DFT results

Task: estimate the the study of a defect (r2SCAN, against HSE06's band edges) result for a sodium interstitial defect (Na_i) in BeCdGe2As4 (space group No. 82).
Answer: defect's formation energy in mid-gap, under the growth that favours it 1.56 eV and interstitial's formation energy in mid-gap, from its element 0.50 eV

Q: What does the study of a defect (r2SCAN, against HSE06's band edges) give for interstitial Cl in Bi2Mo3O12 (space group P21/c)?
A: The defect's formation energy in mid-gap, under the growth that favours it is 1.95 eV and the interstitial's formation energy in mid-gap, from its element is 0.75 eV.

Task: estimate the the study of a defect (r2SCAN+rVV10, against HSE06's band edges) result for a phosphorus interstitial defect (P_i) in ZnTe (space group No. 181).
Answer: defect's formation energy in mid-gap, under the growth that favours it 1.94 eV and interstitial's formation energy in mid-gap, from its element 1.87 eV

Task: estimate the the study of a defect (r2SCAN+rVV10, against HSE06's band edges) result for Te vacancy in CdInSbTe (space group R3m).
Answer: defect's formation energy in mid-gap, under the growth that favours it 1.47 eV

Task: estimate the the study of a defect (r2SCAN, against HSE06's band edges) result for a sulfur interstitial (S_i) in AgHg2GaS4 (space group No. 121).
Answer: defect's formation energy in mid-gap, under the growth that favours it 1.35 eV and interstitial's formation energy in mid-gap, from its element 1.35 eV

Q: What does the study of a defect (r2SCAN, against HSE06's band edges) give for Fe on Al's site in Al2HfO5 (space group Cmcm)?
A: The defect's formation energy in mid-gap, under the growth that favours it is 0.22 eV.

Q: What does the study of a defect (r2SCAN, against HSE06's band edges, with one trapped carrier's self-interaction removed) give for calcium substituting for aluminum (CaAl) in ordered Ga0.75Al0.25N (space group No. 6)?
A: The defect's formation energy in mid-gap, under the growth that favours it is 2.29 eV.

Task: estimate the the study of a defect (r2SCAN+rVV10, against HSE06's band edges) result for a nickel interstitial defect (Ni_i) in Pb2Ti3O8 (space group No. 12).
Answer: defect's formation energy in mid-gap, under the growth that favours it 0.32 eV and interstitial's formation energy in mid-gap, from its element 0.32 eV

Q: What does the study of a defect (r2SCAN, against HSE06's band edges) give for gold substituting for cadmium (AuCd) in Cd2SnSiP4 (space group No. 82)?
A: The defect's formation energy in mid-gap, under the growth that favours it is 0.61 eV.

Task: estimate the the study of a defect (r2SCAN, against HSE06's band edges, with one trapped carrier's self-interaction removed) result for a zirconium interstitial defect (Zr_i) in ZnTa2O6 (space group No. 60).
Answer: defect's formation energy in mid-gap, under the growth that favours it -2.55 eV and interstitial's formation energy in mid-gap, from its element -6.76 eV

Task: estimate the the study of a defect (r2SCAN, against HSE06's band edges) result for V on Si's site in CdZnSi2P4 (space group I-4).
Answer: defect's formation energy in mid-gap, under the growth that favours it 1.45 eV and defect's formation energy in mid-gap on its cheapest site, under the growth that favours it 1.45 eV

Q: What does the study of a defect (r2SCAN, against HSE06's band edges) give for chromium substituting for titanium (CrTi) in BaTi5O11 (space group No. 14)?
A: The defect's formation energy in mid-gap, under the growth that favours it is 0.36 eV.